Simulation summary

Calculations on Ta₂O₅(110) (C2/c) covered by Cu(111) (Fm-3m) with r²SCAN+rVV10 yield a d_min (film–substrate) of 2.02 Å and a potential step due to the interface dipole of 0.418 eV.
Calculations on As₂SO₆(001) (P2₁2₁2) covered by MgF₂(101) (P4₂/mnm) with r²SCAN+rVV10 yield an interface separation energy of 0.501 J/m^2, a d_min (film–substrate) of 2.15 Å and a potential step due to the interface dipole of 0.416 eV.
With r²SCAN with HSE06 band edges, we obtain for HfSi2 on BeTe(001) (remark: this method failed a lab check: a barrier's change between two contacts on one III–V crystal; this method failed a lab check: a barrier's change between two nitrides or other such compounds on Si or Ge) a Schottky barrier Φn of 1.32 eV and a Schottky barrier Φp of 1.09 eV.
Calculations on NbP(101) (I4₁md)/Ge(111) (Fd-3m), lattice match 3 with r²SCAN+rVV10 with HSE06 band edges (remark: this method failed a lab check: a barrier's change between two metals on one substrate) yield a Schottky barrier Φn of 0.641 eV and a Schottky barrier Φp of 0.0304 eV.
With r²SCAN+rVV10 with HSE06 band edges, we obtain for the CdF₂(110) (Fm-3m)/Ga₂AsP(001) (P-4m2) [zincblende (100)] interface, lattice match 4 a valence band step from Ga₂AsP to CdF₂ of -4.64 eV and a conduction band step from Ga₂AsP to CdF₂ of -1.17 eV.
With DFT (r2SCAN), we obtain for the (01-11) surface of Rb3LuNb2O8 [P-3m1] a surface energy σ of 0.49 J/m^2.
Calculations on TiGe2 on AlGaSb2(110) with r²SCAN with HSE06 band edges (remark: this method failed a lab check: a barrier's change between two contacts on one III–V crystal; this method failed a lab check: a barrier's change between two nitrides or other such compounds on Si or Ge) yield a Schottky barrier Φn of 0.414 eV and a Schottky barrier Φp of 0.434 eV.
With r²SCAN+rVV10, we obtain for MoTe2 on WTe2 an interlayer binding energy per unit area of 17.1 meV/Å^2, a vertical distance between the layers of 3.90 Å and an interface dipole barrier of 0.0470 eV.
With r²SCAN+rVV10 with HSE06 band edges, we obtain for Ti₃Al(0001) (P6₃/mmc)/B₆P(0001) (R-3m) (remark: this method failed a lab check: a barrier's change between two metals on one substrate) a Schottky barrier Φn of 0.926 eV and a Schottky barrier Φp of 2.28 eV.
Calculations on the GaAs(110) (F-43m)/KSmS₂(10-14) (R-3m) interface with r²SCAN+rVV10 with HSE06 band edges (remark: 4f levels left out) yield a valence band step from KSmS₂ to GaAs of 1.50 eV and a conduction band step from KSmS₂ to GaAs of -0.284 eV.
With r²SCAN+rVV10, we obtain for LaAlO₃(10-14) (R-3c) covered by ZnPtF₆(01-12) (R-3) an interface separation energy of 1.41 J/m^2, a d_min (film–substrate) of 1.89 Å and a potential step due to the interface dipole of 1.59 eV.
With r²SCAN+rVV10, we obtain for SnF₄(001) (I4/mmm) covered by PdTe₂(0001) (P-3m1) (remark: this method failed a lab check: work of separation) an interface separation energy of 0.257 J/m^2.
With DFT (r2SCAN), we obtain for Mg2Pd2Si [C2/c] an incompressibility of 89 GPa.
Calculations on the KF(100) (Fm-3m)/AlInP₂(001) (P-4m2) [zincblende (100)] interface with r²SCAN+rVV10 with HSE06 band edges yield a valence band step from AlInP₂ to KF of -4.62 eV and a conduction band step from AlInP₂ to KF of 1.59 eV.
Calculations on PbF₂(111) (Fm-3m) covered by SbI₃(0001) (R-3) with r²SCAN+rVV10 yield an interface separation energy of 0.305 J/m^2, a d_min (film–substrate) of 3.55 Å and a potential step due to the interface dipole of -0.273 eV.
With r²SCAN+rVV10, we obtain for P4/nmm LiOH(001) on I41/amd TiO2(112) an interface separation energy of 0.197 J/m^2, a d_min (film–substrate) of 1.99 Å and a potential step due to the interface dipole of -0.467 eV.
Calculations on Al₂O₃(11−20) (corundum structure) covered by Ru(0001) with r²SCAN+rVV10 yield an interface distance d_int of 1.83 Å.
With r²SCAN+rVV10, we obtain for MgO(100) (Fm-3m) covered by CoSi(100) (P2₁3) (remark: this method failed a lab check: work of separation) an interface separation energy of 0.777 J/m^2.
With r²SCAN+rVV10 with HSE06 band edges, we obtain for the BaO(100) (Fm-3m)/CaSnO₃(010) (Pnma) interface a valence band step from CaSnO₃ to BaO of 0.645 eV and a conduction band step from CaSnO₃ to BaO of -0.336 eV.
With r²SCAN+rVV10 with HSE06 band edges, we obtain for the MgBr₂(0001) (P-3m1)/MgS(100) (Fm-3m) interface a valence band step from MgS to MgBr₂ of -1.93 eV and a conduction band step from MgS to MgBr₂ of -0.304 eV.
With DFT (r2SCAN), we obtain for Zr3W2GaC4 [P63/mmc] a cell volume per atom of 13.1 A^3/atom.
With r²SCAN+rVV10 with HSE06 band edges, we obtain for the CaO(100) (Fm-3m)/Ag₂SiS₃(001) (P2₁/c) interface a valence band step from Ag₂SiS₃ to CaO of 0.0549 eV and a conduction band step from Ag₂SiS₃ to CaO of 2.86 eV.
With r²SCAN+rVV10, we obtain for P63/mmc Co(0001) on Fm-3m CdF2(111) a d_min (film–substrate) of 2.16 Å and a potential step due to the interface dipole of 0.0602 eV.
Calculations on BP(111)A (F-43m) covered by TiSb₂(112) (I4/mcm), lattice match 3 with r²SCAN+rVV10 yield a d_min (film–substrate) of 2.24 Å.